First-principles data

Q: What does r2SCAN+rVV10 give for Y6SbP2Te3 (space group C2/m, No. 12)?
A: The 4d-projected electron count per Y site in the occupied bands is 2.1, the 5s-projected electron count per Sb site in the occupied bands is 1.5, the DOS-weighted average of E − EF over occupied Sb 5s states is -9.85 eV, the 5p-projected electron count per Sb site in the occupied bands is 3.9, the DOS-weighted average of E − EF over occupied Sb 5p states is -2.87 eV and the 3p-projected electron count per P site in the occupied bands is 4.0.

Q: What does r2SCAN give for CaPd3Bi (space group Imma)?
A: The closest Pd–Bi contact distance is 2.71 angstrom and the closest Ca–Pd contact distance is 2.86 angstrom.

Task: estimate the r2SCAN result for TiMoB4 (space group Immm, No. 71).
Answer: main component Vzz of the EFG tensor at Ti 2.00 ×10²¹ V/m², ηQ(Ti) 0.47, magnitude of CQ(Ti) 12.0 MHz, highest nuclear quadrupole resonance frequency of titanium 2.51 MHz, main component Vzz of the EFG tensor at Mo -4.27 ×10²¹ V/m² and ηQ(Mo) 0.64

Task: estimate the r2SCAN result for scandium(III) selenide (space group R-3c, No. 167).
Answer: effective mass of electrons 1.50 m₀

Q: What does r2SCAN+U give for KFe3(HAsO4)2(AsO4)2 (space group C2/c)?
A: The average Bader volume per K atom is 20.3 Å³, the average Bader volume per Fe atom is 7.6 Å³, the average Bader volume per H atom is 1.8 Å³, the average Bader volume per As atom is 7.7 Å³ and the average Bader volume per O atom is 15.6 Å³.

Task: estimate the r2SCAN result for La4CoCu3 (space group Pmm2, No. 25).
Answer: mean atomic volume 24.5 Å³/atom

Task: estimate the r2SCAN result for HoPdAl (space group Pnma).
Answer: lightness (L*) 81, a* coordinate in CIELAB color space -1, CIELAB b* 4 and chroma C* 4

Q: What does r2SCAN+SOC give for Y3SeBr4Cl3 (space group P3m1, No. 156)?
A: The spin-orbit-induced spin splitting in the valence band is 48 meV and the SOC-induced conduction-band spin splitting is 0.00 meV.

Task: estimate the r2SCAN+rVV10 result for the 119Sn Mössbauer spectrum of LiIn2SnBr5 (space group Cmc21).
Answer: Sn isomer shift δ (vs. CaSnO3 or SnO2) 4.01 mm/s, tin quadrupole splitting Δ 0.49 mm/s, main component Vzz of the EFG tensor at Sn -5.79 ×10²¹ V/m² and ηQ(Sn) 0.41

Task: estimate the r2SCAN+rVV10 result for Cs3Li2NpBr9 (space group P-3m1).
Answer: electron DOS effective mass 8.7 m₀, NC (300 K) 6.5e+20 cm⁻³, energy separation to the next conduction band of the same spin 0.00 eV, hole effective mass 2.6 m₀, density-of-states mass md* for holes 5.5 m₀ and effective DOS Nv (T = 300 K) 3.2e+20 cm⁻³

Q: What does r2SCAN give for Zr2Pd3Zn2 (space group C2/m)?
A: The real permittivity ε′ at 633 nm is -0.57 and the ε2 at 633 nm is 15.

Task: estimate the r2SCAN result for MgPtAuZn (space group I-4m2, No. 119).
Answer: 5d-projected electron count per Pt site in the occupied bands 9.4, DOS-weighted average of E − EF over occupied Pt 5d states -3.50 eV, 5d-projected electron count per Au site in the occupied bands 9.7, DOS-weighted average of E − EF over occupied Au 5d states -5.48 eV, 3d-projected electron count per Zn site in the occupied bands 10 and DOS-weighted average of E − EF over occupied Zn 3d states -7.83 eV

Task: estimate the HSE06 result for PbGe3Br8 (space group R-3m, No. 166).
Answer: calculated minimum vertical gap between the valence and conduction bands 3.00 eV, calculated E_gap with SO coupling 2.87 eV and calculated minimum direct band gap with spin-orbit coupling 2.87 eV

Task: estimate the r2SCAN+U result for Mg3FeSi2O8 (space group P21/c).
Answer: electron DOS effective mass 9.1 m₀, NC (300 K) 6.9e+20 cm⁻³, energy separation to the next conduction band of the same spin 0.00 eV, ΔE from CBM to opposite-spin CBM 0.10 eV, density-of-states mass md* for holes 20 m₀ and effective DOS Nv (T = 300 K) 2.2e+21 cm⁻³

Q: What does r2SCAN give for Sr2CaPd4Sb3 (space group P-4m2, No. 115)?
A: The closest Pd–Sb contact distance is 2.61 angstrom, the closest Ca–Pd contact distance is 2.81 angstrom and the closest Sr–Pd contact distance is 3.43 angstrom.

Task: estimate the r2SCAN+U result for Rb2TlMn2F7 (space group I4/mmm, No. 139).
Answer: hole effective mass in the ab plane 28 m₀

Task: estimate the r2SCAN result for Y5NiAg4 (space group P4/mmm, No. 123).
Answer: main component Vzz of the EFG tensor at Ni 0.41 ×10²¹ V/m², ηQ(Ni) 0.00, magnitude of CQ(Ni) 1.62 MHz and highest nuclear quadrupole resonance frequency of nickel 0.809 MHz

Q: What does r2SCAN give for Sr3Au8Al3 (space group C2/m, No. 12)?
A: The Sr 4d partial density of states at the Fermi level per eV per Sr atom is 0.45, the Au 5d partial density of states at the Fermi level per eV per Au atom is 0.073 and the Al 3p partial density of states at the Fermi level per eV per Al atom is 0.59.

Task: estimate the r2SCAN result for K2H7P3O9 (space group P-1, No. 2).
Answer: electron DOS effective mass 5.6 m₀, NC (300 K) 3.3e+20 cm⁻³, ΔE to next CB 0.09 eV, hole effective mass 14 m₀, density-of-states mass md* for holes 16 m₀ and effective DOS Nv (T = 300 K) 1.7e+21 cm⁻³

Task: estimate the r2SCAN result for LaPdSn3 (space group Cmmm, No. 65).
Answer: La 5d partial density of states at the Fermi level per eV per La atom 0.52, La 4f partial density of states at the Fermi level per eV per La atom 0.071, Pd 4d partial density of states at the Fermi level per eV per Pd atom 0.13, Sn 5s partial density of states at the Fermi level per eV per Sn atom 0.027 and Sn 5p partial density of states at the Fermi level per eV per Sn atom 0.18

Task: estimate the r2SCAN result for Ca2Pt6B (space group Fm-3m, No. 225).
Answer: interband ε2 at 0.5 eV 33, interband ε2 at 0.75 eV 16, interband ε2 at 1 eV 19, interband ε2 at 1.25 eV 25, interband ε2 at 1.5 eV 39 and interband ε2 at 2 eV 29

Q: What does r2SCAN give for Hf8FeZn2 (space group C2/m, No. 12)?
A: The formation energy is -0.07 eV/atom.

Task: estimate the r2SCAN result for Ni2PtAl3 (space group P4/mmm).
Answer: formation energy -0.77 eV/atom

Q: What does r2SCAN give for Sr2YPd4Ge3 (space group P-4m2, No. 115)?
A: The incompressibility is 85 GPa.

Q: What does r2SCAN give for CaNiSi3 (space group I4mm)?
A: The free-carrier plasma energy without interband screening is 4.86 eV, the smallest eigenvalue of the unscreened plasma frequency tensor is 3.91 eV, the lowest plasmon frequency is 16.73 eV, the solar absorptance at zero transmittance is 41 %, the luminous transmittance of a 10 nm thick film is 23 % and the spectral extent of optical hyperbolicity is 0.00 eV.

Q: What does r2SCAN give for LiBeAsO4 (space group I-4, No. 82)?
A: The main component Vzz of the EFG tensor at O is 13.1 ×10²¹ V/m², the ηQ(O) is 0.26, the magnitude of CQ(O) is 8.11 MHz and the highest nuclear quadrupole resonance frequency of oxygen is 2.40 MHz.

Task: estimate the r2SCAN result for YCuAg2 (space group Cmcm, No. 63).
Answer: wavelength of the reflectance dip 410 nm and R at the reflectance dip 45 %

Task: estimate the r2SCAN+U result for MgIn2VF6 (space group Fm-3m, No. 225).
Answer: mean combined spin moment of each V atom and the polarization it induces 3 μB

Task: estimate the r2SCAN result for Zn8Se7S (space group F-43m, No. 216).
Answer: effective mass of electrons 0.14 m₀

Q: What does r2SCAN give for Ti2Ni-type Hf2Rh?
A: The closest Hf–Rh contact distance is 2.70 angstrom.

Task: estimate the r2SCAN+rVV10 result for Ba8NiAu2 (space group C2/m, No. 12).
Answer: main component Vzz of the EFG tensor at Ni 2.08 ×10²¹ V/m², ηQ(Ni) 0.42, magnitude of CQ(Ni) 8.13 MHz and highest nuclear quadrupole resonance frequency of nickel 4.18 MHz

Q: What does r2SCAN give for Hf2Ni2Bi (space group P4/mbm, No. 127)?
A: The R(450 nm) is 53 %, the R(550 nm) is 52 %, the R(633 nm) is 56 % and the R(650 nm) is 58 %.